trigonal NbSiC2 [P3m1] by GGA-PBEsol -> ΔE_f 0.09 eV atom⁻¹
Ta2CSi [R-3m] by PET-OMat-S (machine-learned potential) -> ΔE_f -0.39 eV atom⁻¹
trigonal Pb4AlGa3Si4H4 [P3m1] by MACE-MPA-0 (machine-learned potential) (remark: doubtful: it relaxed to a cell whose proportions differ from the given one's by over 8%) -> ΔE_f 0.20 eV atom⁻¹
cubic Ni2AgSn [Fm-3m] by GGA-PBE -> ΔE_f 0.02 eV atom⁻¹
Al2Rh [P4/mmm] by WC -> ΔE_f -0.69 eV atom⁻¹
Mo2TiCrN4 [P2/m] by GGA-PBEsol (remark: doubtful: it includes the strain energy of another functional's geometry) -> ΔE_f -0.79 eV atom⁻¹
tetragonal CuGeO2 [P4/nmm] by LDA (remark: doubtful: it includes the strain energy of another functional's geometry) -> ΔE_f -0.88 eV atom⁻¹
BaMnSbBi [I4/mmm] by LDA (remark: doubtful: it includes the strain energy of another functional's geometry) -> ΔE_f -0.40 eV atom⁻¹
trigonal Nb2MoWFe8 [P3m1] by PET-OMat-S (machine-learned potential) -> ΔE_f -0.06 eV atom⁻¹
orthorhombic SrAl2ZrO6 [Imm2] by GGA-PBEsol -> ΔE_f -3.18 eV atom⁻¹
tetragonal SrTi2SnO6 [P4/mmm] by LDA (remark: doubtful: it includes the strain energy of another functional's geometry) -> ΔE_f -3.09 eV atom⁻¹
GeSb2SeTe3 [R3m] by optB88-vdW (remark: doubtful: it includes the strain energy of another functional's geometry) -> ΔE_f -0.15 eV atom⁻¹
Li2NbOsS6 [R-3] by GGA-PBE (remark: doubtful: it includes the strain energy of another functional's geometry) -> ΔE_f -0.60 eV atom⁻¹
hexagonal Ta3SnTe6 [P6_3/mcm] by MACE-MPA-0 (machine-learned potential) -> ΔE_f -0.27 eV atom⁻¹
orthorhombic InB2As3 [Fmm2] by rev-vdW-DF2 -> ΔE_f 0.47 eV atom⁻¹
tetragonal Pb2HfTiO6 [I4/m] by GGA-PBEsol -> ΔE_f -2.53 eV atom⁻¹